* SbSr₄Te₃ in Pm3̄m: DFT-HSE06 density of states within about 0.4 eV of the Fermi level 0.481 states/eV per atom
* RuZn₃Zr₂ in R3̄m, neutral zinc vacancy (V_Zn), simulation box of 24 atoms: DFT-r2SCAN density of states within about 0.4 eV of the Fermi level 0.844 states/eV per atom
* ZrPt4Hg2Au2 in Imm2: DFT-r2SCAN density of states within about 0.4 eV of the Fermi level 0.503 states/eV per atom
* Au6Mg5Cu3 in Amm2: DFT-r2SCAN density of states within about 0.4 eV of the Fermi level 0.281 states/eV per atom
* molybdenum mononitride (MoN) in P3m1, lanthanum-on-molybdenum substitution (La_Mo), 1/18 substitution: HSEsol density of states within about 0.4 eV of the Fermi level 0.338 states/eV per atom
* GaIn₃Te₄ in Cmmm, mercury-on-gallium substitution (Hg_Ga), 1/4 substitution: DFT-HSE06 density of states within about 0.4 eV of the Fermi level 0.354 states/eV per atom
* Sc6Sb2P in P-62m: DFT-HSE06 density of states within about 0.4 eV of the Fermi level 0.750 states/eV per atom, shear modulus (Hill average) 62.85 GPa, Young's modulus (Hill average) 152.5 GPa, elastic constant C11 170.5 GPa, elastic constant C12 47.08 GPa, elastic constant C13 51.25 GPa
* TiPd7Cu4 in P-3m1, In substituting for Pd (next to 4 Cu, 7 Pd and 3 Ti), 14.3% In: DFT-HSE06 density of states within about 0.4 eV of the Fermi level 0.349 states/eV per atom
* InAl5N5As in P3m1, Si substituting for N (site 1 of 5), 1 in 15: DFT-PBEsol density of states within about 0.4 eV of the Fermi level 0.089 states/eV per atom
* Au4InSb in P2/c, neutral In-on-Sb antisite, 24-atom cell: DFT (LDA) density of states within about 0.4 eV of the Fermi level 0.356 states/eV per atom
* GaMgPt₂ in P6₃/mmc: DFT (LDA) density of states within about 0.4 eV of the Fermi level 0.387 states/eV per atom
* C₃Si₂Ta in I4̄m2, neutral silicon vacancy (V_Si), simulation box of 30 atoms: DFT-PBEsol density of states within about 0.4 eV of the Fermi level 0.210 states/eV per atom
* Se₂SnTe₄W₂, atomically thin sheet: DFT (LDA) (remark: doubtful) density of states within about 0.4 eV of the Fermi level 0.458 states/eV per atom
* NbSe₇TeW₃ in P3m1, sulfur-on-selenium substitution (S_Se) (site 4 of 7), 1/21 substitution: HSE06+D3(BJ) density of states within about 0.4 eV of the Fermi level 0.224 states/eV per atom
* ScSiZr in P4/nmm, neutral silicon vacancy (V_Si), simulation box of 24 atoms: vdW-DF3-opt1 density of states within about 0.4 eV of the Fermi level 0.903 states/eV per atom
* AlB₈Mg₃ in P6/mmm, neutral aluminum vacancy (V_Al), simulation box of 48 atoms: DFT (LDA) density of states within about 0.4 eV of the Fermi level 0.223 states/eV per atom